First-principles data

| Compound | System | Functional | Remark | Transition-state energy, E_TS, with the bare neutral dangling bond and NH3 in the gas phase as the energy zero [eV] |
|---|---|---|---|---|
| near-interface Ga dangling bond with three N back-bonds at SiO2 on both polar faces of Al0.25Ga0.75N | 0.6 Å into the Al0.25Ga0.75N from interface 1, the metal face, (0001), of Al0.25Ga0.75N against SiO2, total charge 0, reaction: among the atoms of Ga• + NH3, a step that breaks N-H and forms Ga-H | RPBE | one path at one site in one model; a more direct path may be much lower; not checked against measurements | 1.24 |